Calculated properties

Formula  Space group  System  Functional  Remark  Result
a single W adatom on bare Ge(100), with buckled dimers (p(2×2))  -  including any reaction with the surface  GGA-PBEsol  the same calculation in r2SCAN+rVV10 missed its lab check; may include a change of the surface itself; an atom lies within the surface; it reacts with the surface, and a lower structure may well be missing  adatom binding energy Eb, free-atom reference (positive = bound) 7.65 eV
the gas-phase ligand exchange Pt(acac)2 + SiH2I2 → Pt(acac)I + SiH2IOC(CH3)(CHC(CH3)(O))  -  acac: acetylacetonate  ωB97X-D3(BJ)  -  new Pt–I bond length in the first product 2.49 angstrom; MBO(Pt–I) for the new bond in the first product 1.05; Pt Hirshfeld charge (first product) 0.19 e; new Si–O bond length in the second product 1.72 angstrom; Mayer bond order of the second product's new silicon–oxygen bond 1.44; Hirshfeld charge at the Si center of the second product 0.33 e
added Mo atom in a-SiN:H (H content 20 at.%)  -  charge +2, Fermi level at mid-gap, mean over cells' lowest sites  r²SCAN  not checked against measurements; the glass is a bond-switching model; the glass settled further in some cells  solution energy relative to a free Mo atom -1.36 eV
a-In-Ga-O (cation ratio In:Ga = 3:1)  -  In atom (bonded to 5 O; 3.11 Å from the defect) at interstitial H (charge -1; as H on metal; nearest metals Ga at 1.6 Å, In at 2.4 Å, In at 3.1 Å, In at 3.3 Å and Ga at 3.6 Å)  r²SCAN  not checked against measurements; a learned potential made the glass; usually not the lowest form at this charge; includes a lasting rearrangement of the glass; without the cell's charged background, about 0.2 eV higher per unit of positive charge; with the core hole its sign may differ  initial-state In 1s binding energy relative to the average for indium in the defect-free film 0.14 eV; In 1s binding energy shift without final-state effects, relative to the same atom in the absence of the defect -0.27 eV
amorphous oxide with a metal composition of In:Ga:Zn = 2:1:3  -  Ga atom (bonded to 4 O; 3.79 Å from the defect) at interstitial H (charge -1; as H on metal; nearest metals In at 1.9 Å, In at 2.0 Å, In at 3.0 Å, Zn at 3.5 Å and Zn at 3.6 Å)  HSE06 on r2SCAN geometries  such values missed their lab check; a learned potential made the glass; usually not the lowest form at this charge; includes a lasting rearrangement of the glass  ⁷¹Ga NMR quadrupolar coupling parameter C_Q 11.7 MHz
Hf1 O2  -  Hf primary knock-on atom (PKA), monoclinic baddeleyite structure, axes a < b < c, β = 99°, bonded to 7 O, 192-atom cell at 0 K, kicked along [0.39 -0.19 -1], 57° from pointing at a bonded neighbour, on a line that passes 1.2 Å from the O atom 3.5 Å ahead, one trajectory after a recoil of 42.8 eV  r2SCAN molecular dynamics  may be off, as a trajectory didn't conserve energy well  instantaneous KE of the primary recoil (t = 1040.06 fs) 0.05 eV
Zn_4 cluster on the clean TiC(100) surface  -  unreacted with the surface  GGA-PBEsol  the same calculation in r2SCAN+rVV10 missed its lab check  relative energy of the upright or heaped isomer with respect to the flat-lying isomer 0.65 eV
a-In-Zn-O (cation ratio In:Zn = 5:1)  -  In atom (bonded to 4 O at 2.03 to 2.11 Å), defect-free, quenched sample 6  r2SCAN with semicore states  such values missed their lab check, which had only other elements; a learned potential made the glass  ¹¹⁵In C_Q 225 MHz
diamond cubic Si  Fd3̄m, No. 227  pair made of an In substitutional and a Ga substitutional, net spin 1 μB at charge -1 and 0 μB at charge -2  DD-r2SCAN  the pair isn't bound at some charges  generalized coordinate change ΔQ, charge states -1/-2 1.59 amu^½ Å; largest shift in atomic position between the relaxed -1 and -2 charge states 0.09 angstrom
H_i defect in amorphous In-Ga-Zn oxide, cation ratio In:Ga:Zn = 1:4:1  -  174-atom sample no. 7  r2SCAN + transition-state theory  a learned potential made the glass; not checked against measurements  H/D diffusivity ratio, DH/DD, at 100 °C 1.3; H/D diffusivity ratio, DH/DD, at 200 °C 1.3; H/D diffusivity ratio, DH/DD, at 300 °C 1.3; H/D diffusivity ratio, DH/DD, at 400 °C 1.3
Co  P6₃/mmc, No. 194  suspended (0001)-oriented film, 1.19 nm in thickness,, 6 atomic layers, with 9.6 H atoms/nm² adsorbed in an ordered layer on the top face, 300 K, current along [1-100]  r2SCAN on rescaled PBEsol geometries  not checked against measurements  ballistic electrical conductance per unit width with a rigid -0.2 eV shift of the Fermi level 13.3 G₀/nm; ballistic electrical conductance per unit width with a rigid -0.1 eV shift of the Fermi level 13.5 G₀/nm; ballistic electrical conductance per unit width with a rigid +0.1 eV shift of the Fermi level 15.7 G₀/nm; ballistic electrical conductance per unit width with a rigid +0.2 eV shift of the Fermi level 16.2 G₀/nm
amorphous oxide with a metal composition of In:Ga:Zn = 2:1:1  -  O atom (neighbours Zn at 1.91 Å (which has 4 O), Zn at 1.98 Å (4 O), In at 2.20 Å (5 O), In at 2.39 Å (6 O); 2.67 Å from the defect) at an O vacancy (charge +2; the missing O was bonded to 3 In and 1 Zn; nearest metals In at 2.2 Å, In at 2.6 Å, Zn at 2.7 Å, In at 2.7 Å and In at 3.3 Å)  LAK with a full core hole on r2SCAN geometries  such values missed their lab check; a learned potential made the glass; includes a lasting rearrangement of the glass  ΔE_onset (O K-edge XAS, relative to the same atom without the defect) -0.01 eV; defect-induced shift of the same atom's O K-edge absorption centroid -0.28 eV
the gas-phase ligand exchange AlH2(CH3) + BH3 → AlH3 + BH2CH3  -  -  collision-limit rate theory on PW6B95-D3(BJ)//ωB97X-D3(BJ)  not checked against measurements; no saddle was found, and the real rate may be far lower; the pair may be trapped as a complex  decadic logarithm of an upper limit on the reaction rate constant in cm³ per molecule per second at 100 °C in the high-pressure limit -9.2; decadic logarithm of an upper limit on the reaction rate constant in cm³ per molecule per second at 200 °C in the high-pressure limit -9.1; decadic logarithm of an upper limit on the reaction rate constant in cm³ per molecule per second at 300 °C in the high-pressure limit -9.1; decadic logarithm of an upper limit on the reaction rate constant in cm³ per molecule per second at 400 °C in the high-pressure limit -9.1
reaction TiI₄(g) + 4 SiH₃Cl(g) → TiSi₂(s) + 2 SiCl₂(g) + 6 H₂(g) + 2 I2(g), per TiI₄ consumed  -  -  ωB97M(2) with measured sublimation enthalpies and rev-vdW-DF2's formation energy of the solid  the same calculation in ωB97M-V missed its lab check  ΔH(298 K) of reaction 5.39 eV
uncoated hexagonal La₂O₃ (0001)  -  ordered monolayer of the thiol C8H18S (R-SH → RS* + H*, R = octyl, H* on a surface anion)  BEEF-vdW on rev-vdW-DF2 geometries  not checked against measurements; a small difference, which magnifies errors; at one density or more, includes a rearrangement of the surface  differential reaction energy per molecule from 2.99 to 3.74 molecules/nm² (negative = favorable) -2.5 eV; differential reaction energy per molecule from 3.74 to 4.99 molecules/nm² (negative = favorable) 1.9 eV
ZnTe (F-43m) with Ga replacing 1.56% of the Zn atoms (2.8×10²⁰ cm⁻³)  -  periodic array of neutral dopants, at the undoped r2SCAN+rVV10 lattice, no spin-orbit coupling  r²SCAN  not checked against measurements; its carriers are neither clearly free nor bound  mean energy of the minority-spin Ga s level in the conduction band (above the valence band edge) 1.95 eV; bottom of the minority-spin Ga s level in the conduction band (above the valence band edge) 1.86 eV; top of the minority-spin Ga s level in the conduction band (above the valence band edge) 2.01 eV; filling of the minority-spin Ga s level in the conduction band 0.0 %; share on Ga of the minority-spin Ga s level in the conduction band 30 %
decomposition of surface-bound HCOOH to surface-bound CHOH and O on Mo(110) with 4.5 coadsorbed N(CH₃)₂ per nm²  -  1.12 nm² cell  rev-vdW-DF2  not checked against measurements; the layer rearranges into a higher form than its reference, and a lower one may exist  energy change of the surface reaction, each species adsorbed on its own -1.48 eV
a-Ga-Zn-O (cation ratio Ga:Zn = 1:2)  -  Zn atom (bonded to 5 O; 3.84 Å from the defect) at an O vacancy (charge 0; the missing O was bonded to 1 Ga and 3 Zn; nearest metals Zn at 1.4 Å, Ga at 1.7 Å, Zn at 1.9 Å, Zn at 2.4 Å and Zn at 3.4 Å)  HSE06 on r2SCAN geometries  such values missed their lab check; a learned potential made the glass  ⁶⁷Zn quadrupole coupling constant (C_Q) -24.3 MHz
CoSi2  Fm-3m  dissolved Y, rich limits set by the pure elements or spontaneous vacancies, ignoring other compounds  RPBE on r2SCAN geometries  the same calculation in r2SCAN missed its lab check; this route is in doubt  equilibrium activation energy Q for diffusion via Co vacancies in the Co-rich limit, measured from its lowest-energy site 5.42 eV; Si-rich equilibrium activation enthalpy of diffusion via V_Co, with its most stable site as the zero of energy 2.33 eV
a-Ga-Zn-O (cation ratio Ga:Zn = 1:1)  -  O atom (bonded to 2 Ga and 2 Zn at 1.88 to 2.47 Å), defect-free, quenched sample 7  r2SCAN with semicore states  such values missed their lab check; a learned potential made the glass  ¹⁷O QCC (C_Q) 3.58 MHz
initially bare β-Si₃N₄(101̄0) surface after substitution of 3 Br for each of 1.5 N atoms per nm²  -  removal of one surface atom as SiBr4(g), 1.32 nm² cell  rev-vdW-DF2//r2SCAN+rVV10  not checked against measurements; a rebuilt layer, which a real surface needn't reach; an upper bound  minimum removal energy over the sites sampled, any ligands coming from the surface 8.69 eV
oxygen vacancy (V_O) in the vicinity of the β-Ga₂O₃(010)/amorphous SiO₂ interface  -  0.4 Å into the amorphous SiO2 from interface 1, at a site bonded to 2 Ga + 1 Si, Fermi level at the VBM of β-Ga2O3, against O2 molecules  HSE  one site in one model; not converged with the cell's size; not checked against measurements  E^f (q = +2) -1.71 eV; E^f (q = +1) 2.04 eV
alpha-cristobalite SiO₂ (101) surface carrying 4.9 × 10¹⁴ single silanols/cm²  -  band of the Si-O stretch of OH bonded to Si (mixed with the motion of the slab's own bonds; 2 modes per cell) at the reacting site after the step O-MoCl4* + SiH4 → O-MoHCl3* + SiH3Cl (earlier: MoCl5 binds at O-H and loses Cl as HCl), 1.6 nm² cell  r2SCAN+rVV10  not checked against measurements; noisy force constants; the product may have lower forms  out-of-plane IR intensity per cell 32 km/mol
aq. H₂SO₅ oxidation of Si(GeH₃)₂(OH)-GeH₃ (Si-Ge bond, SiGe cluster model)  -  3 further explicit waters, etchant at 1 mol/L, its parts already together, multistep oxidation  ωB97M-V/SMD//B3LYP-D4  this method missed its lab check; the change with temperature is unreliable; ωB97M-V's barriers for Ge and SiGe are far above those from measured etch rates  Gibbs energy of activation at 80 °C taken as the largest increase from the reactants or any preceding minimum 92.7 kJ/mol; decadic logarithm of the Eyring–Polanyi rate per bond in s⁻¹ at 80 °C with the pre-formed etchant complex at 1 mol dm⁻³ -0.9; Gibbs energy of activation at 130 °C taken as the largest increase from the reactants or any preceding minimum 102.0 kJ/mol; decadic logarithm of the Eyring–Polanyi rate per bond in s⁻¹ at 130 °C with the pre-formed etchant complex at 1 mol dm⁻³ -0.3
LiNbO3-type LiTaO₃  -  Ce atom occupying a Li lattice site  DD-RSH-CAM  less sure for a partly filled d or f shell; not checked against measurements  ε(2+/3+) − Ev 3.74 eV; Ec − ε(2+/3+) 2.80 eV; ε(+/2+) − Ev 5.85 eV; Ec − ε(+/2+) 0.69 eV
amorphous oxide with a metal composition of In:Ga:Zn = 5:1:3  -  O atom (neighbours In at 2.02 Å (which has 4 O), In at 2.17 Å (6 O), In at 2.18 Å (6 O); 3.15 Å from the defect) at an O vacancy with one H 2.3 Å away (charge 0; as H on metal; the missing O was bonded to 3 In and 1 Zn; the metals nearest to the vacant site are In at 1.9 Å, In at 2.0 Å, In at 2.7 Å, Zn at 2.7 Å and In at 3.4 Å)  LAK on r2SCAN geometries  a learned potential made the glass; the structure isn't a minimum in HSE06; this form is never the stable one in HSE06  s-like net spin within the atom's PAW radius 0.005 electrons; on-site p spin magnetisation within the PAW radius 0.066 electrons
the gas-phase protolysis Ta(NH2)I4 + NH3 → Ta(NH2)2I3 + HI  -  -  PW6B95-D3(BJ)//ωB97X-D3(BJ)  the same calculation in ωB97M-V missed its lab check on activation energies  enthalpy of the singlet transition state for step 2 of 2 relative to the separated reactants at 298 K 28.0 kJ/mol
reaction Ti(N(CH₃)₂)2(NH₃)Cl₂* → Ti(N(CH₃)₂)2(NH₃)Cl* + Cl* on N/Ti-terminated TiN(100)  -  -  optB88-vdW//rev-vdW-DF2  the same calculation in rev-vdW-DF2 missed its lab check; the top lies below the separated reactants or products  activation energy from the adsorbed reactant 0.96 eV
gaseous Ru(CH3N(CH3)NH)F4  -  -  ωB97M-V//ωB97X-D3(BJ)  spin-contaminated; a ground state's spin is unsure  ground-state spin multiplicity (2S+1) 2
amorphous oxide with a metal composition of In:Ga:Zn = 3:2:1  -  Zn atom (neighbours O at 1.95, 1.98, 2.16 and 2.28 Å; H at 1.77 Å; nearest metal In at 3.10 Å; 1.77 Å from the defect) at interstitial H (charge -1; as H on metal; nearest metals Zn at 1.8 Å, In at 1.8 Å, In at 2.7 Å, Zn at 3.3 Å and Zn at 3.3 Å)  r²SCAN  not checked against measurements; a learned potential made the glass; usually not the lowest form at this charge; without the cell's charged background, about 0.2 eV higher per unit of positive charge; with the core hole its sign may differ  initial-state Zn 1s binding energy relative to the average for zinc in the defect-free film 0.08 eV; Zn 1s binding energy shift without final-state effects, relative to the same atom in the absence of the defect -0.10 eV
Ge (Fd-3m) doped with 1.56 at.% substitutional Cd (6.8×10²⁰ cm⁻³)  -  periodic array of neutral dopants, at the undoped r2SCAN lattice, no spin-orbit coupling, conduction band edge taken at L  HSE06 on r2SCAN geometries  not checked against measurements  doping shift ΔEv of the lowest-energy component of the split VB edge -0.658 eV; spectral weight of the lowest sublevel of the split valence band edge 19 %; change in energy with doping of the next-to-lowest level arising from valence band edge splitting 0.326 eV; spectral weight w of the second-lowest-lying state split from the VB edge 79 %
gaseous ScCp2(SiH3)  -  name: bis(cyclopentadienyl)(silyl)scandium  binary-encounter-Bethe (BEB) theory on G0W0 levels//ωB97X-D3(BJ)  not checked against measurements  Maxwellian-averaged ionization rate coefficient at an electron temperature of 2 eV 1.7e-15 m³/s; Maxwellian-averaged ionization rate coefficient at an electron temperature of 3 eV 1.1e-14 m³/s; Maxwellian-averaged ionization rate coefficient at an electron temperature of 5 eV 5.8e-14 m³/s; Maxwellian-averaged ionization rate coefficient at an electron temperature of 10 eV 2.6e-13 m³/s